1. molybdenum (110) surface with an ordered (2×1) oxygen adlayer in three-fold hollows at half-monolayer coverage, reaction RuCp2 → Ru(C5H5)* + C5H5* (RuCp2 = bis(cyclopentadienyl)ruthenium), A = 1.12 nm², P = 10 Pa: transition-state theory on r2SCAN+rVV10 (remark: this method missed its lab check on sticking probabilities; a higher saddle may lie on the way; with estimated vibrations) log10 of the prefactor of the reaction from the adsorbed state in s⁻¹ (250 °C) 12.4, log10 of the rate constant of the reaction from the adsorbed state in s⁻¹ (250 °C) 1.9
2. bare C54-TiSi2(001), reaction Mo(PhEt)2 → C16H19Mo* + H* (by C-H scission; Mo(PhEt)2 = bis(ethylbenzene)molybdenum), 1.57 nm² cell: optB88-vdW//r2SCAN+rVV10 (remark: r2SCAN+rVV10 missed its lab check on barriers; a higher saddle may lie on the way; a structure isn't fully relaxed; crowded by its periodic images; the slab has a lower form) transition-state energy (relative to the separated reactants) -2.36 eV
3. pristine Cu(111), reaction [C6H5N]H* + Cu(hfac)2 → [C6H5N]Cu(hfac)* + Hhfac (Cu(hfac)2 = bis(hexafluoroacetylacetonato)copper) at a full inhibitor layer of aniline (bound by aniline → C6H6N* + ½ H2; 5.4 per nm²), 1.48 nm² periodic slab model: rev-vdW-DF2//r2SCAN+rVV10 (remark: not checked against measurements; a lower path may exist; from a constrained structure, not a true saddle) transition-state energy (relative to the separated reactants) 5.21 eV
4. a-HfO2 with a surface OH coverage of 6.7 per nm², reaction O-H* + SiMe2(nOct)(NMe2) → O-SiMe2(nOct)* + HNMe2 (SiMe2(nOct)(NMe2) = (dimethylamino)dimethyl(octyl)silane), 2.39 nm² periodic slab model: optB88-vdW//r2SCAN+rVV10 (remark: not checked against measurements; one patch of a glass that a learned potential made) reaction energy (from the separated reactants to the adsorbed products) -2.08 eV, reaction energy (from the separated reactants to the separated products) -1.33 eV, desorption energy of the gaseous product 0.75 eV
5. amorphous Si3N4 with 4.3 NH2 and 4.3 NH per nm², carrying the product of Ru(PhEt)(Et-chd) → Ru(PhEt)* + Et-chd, reaction Ru(PhEt)* + H2 → RuH(PhEt·H)*, 1.16 nm² periodic slab model: optB88-vdW//r2SCAN+rVV10 (remark: not checked against measurements; a lower path may exist; a spin crossing wasn't calculated; includes a rearrangement of the surface; its edge-sharing tetrahedra may be unusually reactive; its electronic state is in doubt; one patch of a glass that a learned potential made; the precursor's own reaction is doubtful; the reference surface relaxed to a lower form; the slab has a lower form; the surface rearranged as it relaxed) activation barrier (from the adsorbed state) 0.39 eV
6. bare TiN(100), reaction RuCpEt(CO)2 → Ru(C5H5)(CO)2* + Et* (RuCpEt(CO)2 = dicarbonyl(cyclopentadienyl)(ethyl)ruthenium) at a full inhibitor layer of aniline (bound by aniline → C6H6N* + ½ H2; 4.5 per nm²), less one molecule per cell,, 1.78 nm² cell: r2SCAN+rVV10 reacting Ru-C distance at the transition state 2.96 Å, reacting C-Ti distance at the transition state 2.48 Å
7. disordered RuO2 layer on Ru(0001), with 3.8 OH per nm² (a model of ruthenium's native oxide), trichloro(cyclopentadienyl)hafnium adsorbed, A = 1.57 nm², P = 10 Pa: transition-state theory on rev-vdW-DF2//r2SCAN+rVV10 (remark: not checked against measurements; a structure isn't fully relaxed; includes a change of the surface's moments; its electronic state is in doubt; one patch of a glass that a learned potential made) log10 of the equilibrium fractional coverage by the intact molecule, ignoring reactions (250 °C) -0.7
8. pristine Ru(0001), reaction C3H8N* + H2O → NMe3 + OH* at a full inhibitor layer of trimethylamine (bound by NMe3 → C3H8N* + ½ H2; 3.2 per nm²), 1.57 nm² periodic slab model: RPBE//r2SCAN+rVV10 (remark: r2SCAN+rVV10 missed its lab check on layers' densities and losses) transition-state energy (relative to the separated reactants) 1.08 eV, reaction energy (from the separated reactants to the adsorbed products) 0.13 eV, reaction energy (from the separated reactants to the separated products) -0.62 eV, reaction energy (from the separated reactants to the separated products, with the surface annealed) -0.89 eV, desorption energy of the gaseous product -0.75 eV
9. pristine W(110), reaction [C4H9S]* + SiH(NMe2)3 → NMe2* + [C4H9S]SiH(NMe2)2 (SiH(NMe2)3 = tris(dimethylamino)silane) at a full inhibitor layer of butanethiol (bound by BuSH → C4H9S* + ½ H2; 6.1 per nm²), A = 1.48 nm², P = 10 Pa: transition-state theory on r2SCAN+rVV10 (remark: not checked against measurements; from a constrained structure, not a true saddle; the final products' energy is unknown; with estimated vibrations) log10 of the net rate per site in s⁻¹, ignoring competing reactions (150 °C) -116.6, log10 of the net rate per site in s⁻¹, ignoring competing reactions (250 °C) -95.1, log10 of the net rate per site in s⁻¹, ignoring competing reactions (350 °C) -80.5
10. amorphous SiO2 with 4.1 OH per nm², dicarbonyl(cyclopentadienyl)cobalt adsorbed on a full inhibitor layer of bis(dimethylamino)dimethylsilane (bound by SiMe2(NMe2)2 + H* → SiC4H12N* + C2H7N; 2.1 per nm²), 1.45 nm² cell, gas at 10 Pa: transition-state theory on r2SCAN+rVV10 (remark: not checked against measurements; one patch of a glass that a learned potential made; the slab has a lower form; with estimated vibrations) log10 of the equilibrium fractional coverage by the intact molecule, ignoring reactions (250 °C) -7.7
11. amorphous WO3 surface bearing 4.1 OH groups per square nanometer, a model of the native oxide on W metal, MoO2Cl2 adsorbed on a full inhibitor layer of trimethoxy(propyl)silane (bound by Si(nPr)(OMe)3 + H* → SiC5H13O2* + CH4O; 2.0 per nm²), A = 1.46 nm², P = 10 Pa: transition-state theory on HSE06-D3(BJ)//r2SCAN+rVV10 (remark: not checked against measurements; one patch of a glass that a learned potential made; with estimated vibrations) log10 of the equilibrium fractional coverage by the intact molecule, ignoring reactions (400 °C) -8.5
12. Si0.5Ge0.5(100)-2×1 surface with one chlorine atom bonded to each end of every dimer, reaction GeCl4 → GeCl3* + Cl* (opening one of the surface's Si-Ge bonds), A = 1.22 nm², P = 10 Pa: transition-state theory on r2SCAN+rVV10 (remark: this method missed its lab check on sticking probabilities; a lower path may exist; one random arrangement of the alloy) Arrhenius activation energy of the reaction from the adsorbed state (250 °C) 2.87 eV, log10 of the prefactor of the reaction from the adsorbed state in s⁻¹ (250 °C) 12.4, log10 of the rate constant of the reaction from the adsorbed state in s⁻¹ (250 °C) -15.3, log10 of the reverse rate constant in s⁻¹ (250 °C) -4.1, log10 of the forward rate per site in s⁻¹, ignoring the reverse reaction (250 °C) -25.0
13. wurtzite CoO(0001) with 5.7 bridging OH per nm² (a model of cobalt's native oxide), carrying the product of MoOF4 → MoOF3* + F*, reaction MoOF3* + H2 → MoHF3(OH)*, 1.40 nm² periodic slab model: HSE06-D3(BJ)//r2SCAN+rVV10 (remark: not checked against measurements; its electronic state is in doubt; the precursor's own reaction is doubtful) activation barrier (from the adsorbed state) 2.12 eV, transition-state energy (relative to the separated reactants) 2.00 eV, reaction energy (from the separated reactants to the adsorbed products) 1.13 eV
14. amorphous Al2O3 with 7.2 OH per nm², carrying the product of O-H* + MoOF4 → O-MoOF3* + HF, reaction MoOF3* + H2 → MoHOF2* + HF, 1.11 nm² periodic slab model: r2SCAN+rVV10 (remark: one patch of a glass that a learned potential made; the slab has a lower form) Bader charge of the reacting Mo atom at the transition state 2.81 e, Bader charge of the reacting F atom at the transition state -0.72 e
15. bare Co(0001), reaction Ru(EtCp)(dmpd) → Ru(EtCp)* + dmpd* (Ru(EtCp)(dmpd) = (2,4-dimethylpentadienyl)(ethylcyclopentadienyl)ruthenium), 0.84 nm² cell: RPBE//r2SCAN+rVV10 (remark: not checked against measurements) reaction energy (from the separated reactants to the adsorbed products) 1.10 eV
16. AlN(0001), with NH2 on three in four of the top Al atoms and NH3 on the rest, carrying the product of RuCpEt(CO)2 → Ru(C5H5)Et(CO)* + CO, reaction Ru(C5H5)Et(CO)* + H2 → RuHEt(CO)* + CpH, 1.00 nm² cell: HSE06-D3(BJ)//r2SCAN+rVV10 (remark: not checked against measurements; the polar slab has an unscreened field; the precursor's own reaction is doubtful) activation barrier (from the adsorbed state) 0.85 eV, transition-state energy (relative to the separated reactants) 0.75 eV, reaction energy (from the separated reactants to the separated products) 1.10 eV